DFT results

When interstitial H near the monoclinic HfO2(001)/amorphous SiO2 interface (4.7 Å into the monoclinic HfO2 from interface 1, bonded to 1 O at charge +1, bonded to 3 Hf at charge -1) is calculated with hybrid DFT (HSE06) (remark: one site in one model; a metastable level; the H stays a proton, with its electrons on the stack's own atoms; this method missed its lab check), the defect level (+1/0) measured from the valence band edge of monoclinic HfO2 is 5.33 eV, the energy of the monoclinic HfO2 CBM above the (+1/0) defect transition level is 0.35 eV, the (+1/0) charge transition level above the a-SiO2 VBM is 5.89 eV, the E_CBM(a-SiO2) − ε(+1/0) is 1.58 eV, the defect level (0/-1) measured from the valence band edge of monoclinic HfO2 is 2.74 eV and the energy of the monoclinic HfO2 CBM above the (0/-1) defect transition level is 2.94 eV.
When wurtzite GaN with 33.3% Y on the cation sublattice ((0001) film at 0% biaxial strain, one quasi-random Ga32Y16N48 cell) is calculated with DFT (r2SCAN) (remark: not checked against measurements), the cell length a is 3.405 Å and the c lattice parameter is 5.314 Å.
We ran r²SCAN+rVV10 on a 2-atom Mo cluster on monolayer MoSe2 (remark: this method missed its lab check; reactions weren't searched for, so a lower one may exist) and found that its energy of a surface-bond-breaking form relative to the ground-state intact form is -2.80 eV.
When a free-standing (001) film of 6 cation layers cut from polar orthorhombic (Pca21) HfO2 (polar axis c, at +3% biaxial strain, bare, faces named by its polarization as cut) is calculated with r²SCAN+rVV10 (remark: not checked against measurements; the film left that phase as it relaxed, and what it became depends on the search), the slab excess energy over the equally strained bulk, divided by the combined area of both faces is 1.755 J/m^2, the energy relative to the unstrained bulk monoclinic (P21/c) phase is 637.7 meV per cation and the vacuum level on the side the polarization points toward minus that on the opposite side is 0.00 eV.
We ran PBEsol ΔSCF on HSE06 geometries on an Al atom (bonded to 4 O at 1.70 to 1.82 Å; 3.0 Å into the amorphous Al2SiO5 from the interface at the Ga face (0001) of GaN) in a stack of Al2SiO5 on (0001)-oriented GaN (remark: atoms' shifts narrowly missed their lab check; one small model of the interface; the frozen core made Al's shifts 12% off in test molecules) and found that its Al 2p XPS peak shift towards higher binding energy from the average position inside the amorphous Al2SiO5 is -1.11 eV, its Al 2p XPS shift (initial-state part, referenced to the average peak position inside the amorphous Al2SiO5 film) is -1.13 eV and its final-state term of ΔEB(Al 2p) relative to the mean line inside the a-Al2SiO5 is 0.02 eV.
When a Si atom (bonded to 1 Cl at 2.06 Å and 3 Si at 2.32 to 2.41 Å; bonded to the added Cl; 0.8 Å into the Si from the interface) at a Si dangling bond (backed by three Si, a model of the Pb1 centre) with added Cl (charge 0; at the interface) in a stack of SiO2-on-silicon system with (001) substrate orientation is calculated with hybrid DFT (HSE06) (remark: one small model of the interface), the ground-state IAO charge of Si is 0.21 e.
We ran CCSD(T)//PBE0-D3(BJ) on the gas-phase reaction SnEt4 + H2S → SnEt3(SH) + C2H6 (remark: not checked against measurements; the barrier from the reactants' complex may be much higher) and found that its one-step enthalpic barrier at 298 K, measured from the isolated reactants is 141.8 kJ/mol.
We ran HSE06 + Boltzmann transport with a constant mean free path on Pd13Ga5 in C2/m (r2SCAN structure, axes b < c < a) (remark: the same calculation in r2SCAN missed its lab check) and found that its apparent carrier density 1/(e·abs(⟨RH⟩)) at 295 K is 2.76 ×10²² cm⁻³ and its Hall mobility per nm of mean free path at 295 K is 1.02 cm2/V·s.
We ran ωB97X-D3(BJ) on the reactant adduct in the vapor-phase ligand-exchange step WF6 + AlH(CH3)2 → WHF5 + Al(CH3)2F (singlet) and found that its S_rel (298 K, 1 bar, separated reactants as zero) is -134.2 J/(mol K) and its Hirshfeld charge of the first reactant fragment is 0.20 e.
We ran B2GP-PLYP-D3(BJ)//ωB97X-D3(BJ) on the gas-phase dissociative electron attachment e⁻ + MoEt → Mo + C2H5⁻ (remark: not checked against measurements) and found that its thermodynamic threshold (T = 0 K) is 2.26 eV.
When an ordered monolayer of the phosphonic acid C12H27O3P (R-PO(OH)2 → RPO3H* + ½ H2, R = dodecyl) on pristine Au(111) is calculated with optB88-vdW on rev-vdW-DF2 geometries (remark: this kind of calculation missed its lab check; without the herringbone reconstruction), the grafting density giving the lowest per-molecule energy (of 3.43, 3.92 and 4.58) is 4.58 molecules/nm².
We ran RPBE ΔSCF on r²SCAN+rVV10 geometries on a C atom (bonded to H and 2 O) of intact adsorbed HCOOH on p(2×2)-O/Ir(111) (0.25 ML, fcc hollow) (coverage 0.98 per nm²) (remark: not checked against measurements) and found that its C 1s binding energy shift vs. gaseous HCOOH (reference C bonded to H and 2 O) after adding the work function of the surface without the adsorbate is -2.62 eV.
We ran ωB97M-V//ωB97X-D3(BJ) on the gas-phase dissociation tBuCHO⁺ → CH3C(CH2)(CH3)CHO⁺ (rearranged) + H (parent molecule: 2,2-dimethylpropanal) (remark: not checked against measurements) and found that its E_diss at 0 K is 1.60 eV.
We ran r²SCAN+rVV10 with HSE06 band edges on a Mg-for-Zn substitution (MgZn) in zinc telluride (in the growth that favours it most, with chemical potentials relative to the elements of -0.99 eV for Mg and 0 eV for Zn) (remark: not checked against measurements) and found that its energy of formation for net charge 0 with the electron chemical potential at the VBM is 0.15 eV and its formation energy with the Fermi level at midgap is 0.15 eV.
We ran r²SCAN with spin–orbit coupling on filled skutterudite LaRu4P12 (r2SCAN structure) and found that its areal ballistic conductance for transport normal to the (001) plane is 0.139 ×10¹⁵ S/m², its areal ballistic conductance for transport normal to the (110) plane is 0.149 ×10¹⁵ S/m² and its areal ballistic conductance for transport normal to the (111) plane is 0.154 ×10¹⁵ S/m².
We ran rev-vdW-DF2//r²SCAN+rVV10 on a neutral B atom on Ge's site in clean Ge(001)-2x1 with its in-plane lattice constant changed by −3.0% (1.20 nm² cell) (remark: r2SCAN+rVV10 missed its lab check) and found that its ΔE(9→6), negative when favorable is -0.01 eV.